SbAsTeSe2 (R3m) by r2SCAN+rVV10 shifted to the HSE06 gap → n(E ⊥ c) at 589 nm 5.39, index of refraction along c at a wavelength of 589 nm 6.58
FeGeSbO6 (P4_2nm) by r2SCAN+U shifted to the HSE06 gap → n(E ⊥ c) at 589 nm 2.07, index of refraction along c at a wavelength of 589 nm 2.17
C12H13N3O4S (P-1) by r2SCAN+rVV10 shifted to the HSE06 gap → real part of the refractive index at 589 nm with the electric field 4° off the b axis 1.79, refractive index at 589 nm for light polarized at 37° to a 1.87, n at 589 nm along the indicatrix axis 37° from the crystallographic c axis 2.12
Ba2InGaSe5 (Cmc21) by r2SCAN+rVV10 shifted to the HSE06 gap → refractive index along the a axis at 589 nm 2.86, refractive index nb at 589 nm 2.73, index of refraction along c at a wavelength of 589 nm 2.88
Ti2Pt2GaBi (I-42d) by r2SCAN shifted to the HSE06 gap → n(E ⊥ c) at 589 nm 6.55, index of refraction along c at a wavelength of 589 nm 6.95
KAlTe2 (C2/c) by r2SCAN+rVV10 shifted to the HSE06 gap → refractive index along c* at a wavelength of 589 nm 2.41, refractive index along the a axis at 589 nm 2.47, refractive index nb at 589 nm 2.47
Na2CaMoF8 (Pmmm) by r2SCAN+U shifted to the HSE06 gap → refractive index along the a axis at 589 nm 1.60, refractive index nb at 589 nm 1.57, index of refraction along c at a wavelength of 589 nm 1.59
C7H14BrNO (P-1) by r2SCAN+rVV10 shifted to the HSE06 gap → real part of the refractive index at 589 nm with the electric field 24° off the b axis 1.62, refractive index at 589 nm for light polarized at 36° to a 1.65, n at 589 nm along the indicatrix axis 29° from the crystallographic c axis 1.72
SrBi2TiO6 (R3) by r2SCAN shifted to the HSE06 gap + spin-orbit coupling → n(E ⊥ c) at 589 nm 2.56, index of refraction along c at a wavelength of 589 nm 2.38
ordered Ba0.5Sr0.5AgH3 (C2/c) by r2SCAN shifted to the HSE06 gap → n at 589 nm along the indicatrix axis 5° from the crystallographic c axis 2.34, refractive index nb at 589 nm 2.42, refractive index nearly perpendicular to (100) at a wavelength of 589 nm 2.94
AgTeO2F (P2_1/m) by r2SCAN+rVV10 shifted to the HSE06 gap → refractive index at 589 nm for light polarized at 19° to a 2.00, n at 589 nm along the indicatrix axis 18° from the crystallographic c axis 2.13, refractive index nb at 589 nm 2.17
LiBaGaO3 (Cmcm) by r2SCAN shifted to the HSE06 gap → refractive index along the a axis at 589 nm 1.92, refractive index nb at 589 nm 1.91, index of refraction along c at a wavelength of 589 nm 1.94
BaTiSi2O7 (C2) by r2SCAN shifted to the HSE06 gap → refractive index nb at 589 nm 1.91, n at 589 nm along the indicatrix axis 25° from the crystallographic c axis 1.92, refractive index at 589 nm for light polarized at 17° to a 1.96
Al10Si2O19 (Cmc21) by r2SCAN shifted to the HSE06 gap → refractive index along the a axis at 589 nm 1.62, refractive index nb at 589 nm 1.62, index of refraction along c at a wavelength of 589 nm 1.63
CaCeO2Te (I4mm) by r2SCAN shifted to the HSE06 gap + spin-orbit coupling → n(E ⊥ c) at 589 nm 2.17, index of refraction along c at a wavelength of 589 nm 2.82
Ca8As5I (I-4) by r2SCAN+rVV10 shifted to the HSE06 gap → n(E ⊥ c) at 589 nm 3.25, index of refraction along c at a wavelength of 589 nm 3.29
WMo2O8 (C2/m) by r2SCAN+U+rVV10 shifted to the HSE06 gap → refractive index nb at 589 nm 0.68, refractive index along the a axis at 589 nm 1.32, refractive index along c* at a wavelength of 589 nm 1.97
Tl2Cd2TeO6 (C2/m) by r2SCAN shifted to the HSE06 gap → refractive index nb at 589 nm 2.26, n at 589 nm along the indicatrix axis 45° from the crystallographic c axis 2.33, refractive index at 589 nm for light polarized at 29° to a 2.38
Na4GeS4 (P-42_1c) by r2SCAN shifted to the HSE06 gap → n(E ⊥ c) at 589 nm 2.05, index of refraction along c at a wavelength of 589 nm 2.04
MgSb2O2(PO4)2 (P1) by r2SCAN shifted to the HSE06 gap → real part of the refractive index at 589 nm with the electric field 34° off the b axis 1.76, refractive index at 589 nm for light polarized at 40° to a 1.77, n at 589 nm along the indicatrix axis 4° from the crystallographic c axis 1.88
C10H5Cl4NS2 (P21) by r2SCAN+rVV10 shifted to the HSE06 gap → n at 589 nm along the indicatrix axis 29° from the crystallographic c axis 1.69, refractive index nb at 589 nm 1.99, refractive index at 589 nm for light polarized at 40° to a 2.17
Rb2KPbF8 (P2/m) by r2SCAN shifted to the HSE06 gap → refractive index along the a axis at 589 nm 1.42, refractive index nb at 589 nm 1.44, refractive index along c* at a wavelength of 589 nm 1.55
K2Pt(CO3)2 (C2/m) by r2SCAN shifted to the HSE06 gap → n at 589 nm along the indicatrix axis 12° from the crystallographic c axis 1.63, refractive index at 589 nm for light polarized at 14° to a 1.71, refractive index nb at 589 nm 1.82
Sr3Te4O11 (P-1) by r2SCAN shifted to the HSE06 gap → n at 589 nm along the indicatrix axis 44° from the crystallographic c axis 1.93, real part of the refractive index at 589 nm with the electric field 38° off the b axis 2.00, refractive index at 589 nm for light polarized at 49° to a 2.06
Rb3Tl3GeO8 (R-3m) by r2SCAN shifted to the HSE06 gap → n(E ⊥ c) at 589 nm 2.17, index of refraction along c at a wavelength of 589 nm 1.98
C17H17NO (P21) by r2SCAN+rVV10 shifted to the HSE06 gap → refractive index nb at 589 nm 1.82, refractive index at 589 nm for light polarized at 40° to a 1.87, n at 589 nm along the indicatrix axis 41° from the crystallographic c axis 2.14
Ga2NpF6 (P-3m1) by r2SCAN+rVV10 shifted to the HSE06 gap → n(E ⊥ c) at 589 nm 2.21, index of refraction along c at a wavelength of 589 nm 2.16
C14H14Cu2I2N4 (C2/c) by r2SCAN+rVV10 shifted to the HSE06 gap → refractive index nearly perpendicular to (100) at a wavelength of 589 nm 1.95, refractive index nb at 589 nm 2.52, n at 589 nm along the indicatrix axis 8° from the crystallographic c axis 2.80
Tl4SmY3S8 (R-3m) by r2SCAN+rVV10 shifted to the HSE06 gap → n(E ⊥ c) at 589 nm 2.71, index of refraction along c at a wavelength of 589 nm 2.81
Nd6WO12 (R-3) by r2SCAN shifted to the HSE06 gap → n(E ⊥ c) at 589 nm 2.11, index of refraction along c at a wavelength of 589 nm 2.07
LaAuO2 (R-3m) by r2SCAN shifted to the HSE06 gap + spin-orbit coupling → n(E ⊥ c) at 589 nm 2.29, index of refraction along c at a wavelength of 589 nm 2.19
C8H8BrClO (P2_1/c) by r2SCAN+rVV10 shifted to the HSE06 gap → n at 589 nm along the indicatrix axis 42° from the crystallographic c axis 1.67, refractive index nb at 589 nm 1.75, refractive index at 589 nm for light polarized at 48° to a 1.94